dissociation of adsorbed CH$_{2}$CHCHCH$_{2}$ into adsorbed CH$_{2}$CHCHCH and H on Rh(111)
functional: optB88-vdW//rev-vdW-DF2
remark: the same calculation in rev-vdW-DF2 missed its lab check
forward barrier E$_{a}$,fwd, referenced to the adsorbed reactant: 0.60 eV
transition-state energy relative to the gas-phase reactant: -1.63 eV

gaseous CHCCHCCF2
functional: PBE0-D3(BJ)
static dipole moment: 1.75 D
HOMO energy: -7.79 eV
computed HOMO-LUMO gap: 5.91 eV
zero-point vibration energy: 134.6 kJ mol⁻¹
S° at 298 K: 342 J/(mol K)

otherwise H-covered Si(110), band of the antisymmetric stretch of H bonded to two Si (one mode per cell) at the reacting site after the step Si2H5* → SiH* + SiH4(g) (at two bonded surface atoms (Si-Si2H5 and Si-H)), 1.3 nm² cell
functional: rev-vdW-DF2
remark: the product may have lower forms
harmonic wavenumber: 1288 1/cm

heterostructure of monolayer MoS$_{2}$ on polar monolayer CuGaP$_{2}$Se$_{6}$, 2×2 on 1×1 cells, the polar layer strained to fit, the polar layer's dipole away from MoS2, which lies on its side without the Cu
functional: optB86b-vdW
remark: not checked against measurements
valence band edge E$_{v}$ relative to the vacuum above the top surface: -5.872 eV
conduction band minimum relative to the top vacuum level: -4.964 eV

bare Mo(110), (diethylamino)trimethylsilane adsorbed, 1.12 nm² cell
functional: r2SCAN+rVV10
energy of molecular adsorption, with negative values meaning bound: -1.18 eV

TiO(NH$_{3}$)(H$_{2}$O)$_{4}$²⁺ (aq), octahedral, singlet
functional: B3LYP-D4/C-PCM with no outer waters
harmonic wavenumber of the highest-frequency mode: 3830 1/cm

CaCu5-type Cu$_{5}$La
functional: LAK
remark: not checked against measurements
ballistic-limit conductance per cross-sectional area, current crossing the (0001) plane: 0.903 ×10¹⁵ S/m²
ballistic-limit conductance per cross-sectional area, current crossing the (10-10) plane: 0.580 ×10¹⁵ S/m²
ballistic-limit conductance per cross-sectional area, current crossing the (11-20) plane: 0.591 ×10¹⁵ S/m²
ballistic-limit conductance per cross-sectional area, current crossing the (10-11) plane: 0.830 ×10¹⁵ S/m²
orientation-averaged ballistic conductance per unit area: 0.733 ×10¹⁵ S/m²

a-Si:H with C_H = 10 at.% (simulation cell: H$_{12}$Si$_{108}$), reaction Si-Si + NH3 → Si-NH2 + H-Si of one molecule with one Si-Si bond, mean over 3 typical bonds
functional: r2SCAN on r2SCAN+rVV10 geometries
remark: barely checked against measurements; a learned potential made the glass; some cells of the glass have a lower form; probably about 0.2 eV too low, to judge by coupled cluster on molecules; many such bonds gave no path; at some sites a higher saddle may lie on the way
TS energy (relative to the isolated molecule and bare glass): 3.88 eV

L12 Ag$_{3}$Mg, r2SCAN structure
functional: PBEsol + Boltzmann transport with a constant relaxation time
remark: the same calculation in r2SCAN missed its lab check on Hall coefficients for a constant mean free path
ordinary Hall coefficient R$_{0}$ in the weak-field limit at 295 K (negative for electron-like carriers): -0.406 ×10⁻¹⁰ m³/C

a free-standing (101) film of 6 cation layers cut from rutile (P42/mnm) TiO2, 2×1 cell, with 2 × (O replaced by 2 F) on each face per 50 Å² cell
functional: r2SCAN+rVV10
remark: not checked against measurements; these methods wrongly put other TiO2 phases below rutile
energy relative to the bulk rutile (P42/mnm) phase and free HF and H2O at 0 K: 24.9 meV per cation

clean (100)-oriented TiN surface, reaction BuSH → SBu* + H* (by S-H scission, with the H going to the surface's N; BuSH = butanethiol), 1.16 nm² cell, gas at 10 Pa
functional: transition-state theory on r2SCAN+rVV10
remark: this method missed its lab check on sticking probabilities; with estimated vibrations
log₁₀ of the Arrhenius prefactor for the surface reaction starting from the adsorbed state, in s⁻¹, at 250 °C: 13.4
common logarithm of the forward reaction rate coefficient (per second, from the adsorbed state) at 250 °C: 11.8

a shorted capacitor of wurtzite AlN (0001) between Mo(110) electrodes, 10 cation planes thick, bcc Mo strained to fit the film, abrupt single-domain model
functional: LDA on r2SCAN+rVV10 geometries
remark: the same calculation in r2SCAN+rVV10 missed its lab check; includes any change in the interface's bonding
change in electron Schottky barrier height on polarization reversal (P away from minus toward the electrode): -0.59 eV

reactant complex of the gas-phase reaction MoH2Cp2 + SiCl(OSiH3)3 → MoH2CpCl + Si(OSiH3)3(cyclo[CHCHCHCHCH]), singlet; second reactant: a molecular model of a chloride; surface modeled: silica
functional: PBE0-D3(BJ)//ωB97X-D3(BJ)
remark: not checked against measurements
enthalpy relative to the separated reactants at 298 K: -33.8 kJ mol⁻¹

H_i in a-In-Ga-O (In:Ga = 3:1), Fermi level at the conduction band minimum, against ½H2
functional: HSE06
remark: a learned potential made the glass; the activation energy is too high, to judge by measurements
SD over samples of E$_{f}$,min + E$_{m}$,LR, q = +1: 0.09 eV

amorphous SiO2 with 4.1 Si-CH3 per nm², C atom (in C5H2F6O2; bonded to H and 2 C) of reacted hexafluoroacetylacetone (enol) (turned into C6H5F6O2 (with CH3 from the slab, on Si)), coverage 0.69 per nm²
functional: r2SCAN+rVV10
remark: one small patch, and a learned potential made the glass; other products may be lower
d(C–H): 1.08 Å
shortest C–C bond: 1.34 Å
longest C-C bond distance: 1.50 Å
height relative to the topmost heavy atom of the surface before adsorption: 0.1 Å

Ni(C$_{2}$H$_{7}$NO)(H$_{2}$O)$_{4}$²⁺ (aq), octahedral, triplet, ligand bound by 1 alcohol OH and 1 amine N, protonated at coordinated alcohol O; ligand, in any protonation state: ethanolamine
functional: B3LYP-D4/C-PCM with no outer waters
harmonic wavenumber of the highest-frequency mode: 3828 1/cm